First-principles data

Lu3As2S in P-3m1, on the lattice of Sc3As2S by HSE06 → computed energy band gap 0.0 eV